Formula, Functional, Energy from the start [eV]
"Si: silicon with 2 P added and 3 Si removed, structure d431c9", PBEsol, 0.67
"HfO2: monoclinic HfO2 with 1 Ti added, and 1 Hf and 1 O removed, structure 5ac657", PBEsol, -0.63
"SiO2: α-quartz with 1 Ge and 3 O added, and 1 Si removed, structure a0bb23", PBEsol, -2.11
"SiC: 4H-SiC with 2 Cl and 1 H added, in charge state +2, structure 56ae7e", PBEsol, -0.79
"GaN: GaN with 1 O added, and 1 Ga and 1 N removed, in charge state −1, structure 609cf9", PBEsol, -1.23
"Al2O3: the α-Al2O3(0001) surface with 2 Cl and 2 H added, structure ae32b1", PBEsol, -1.71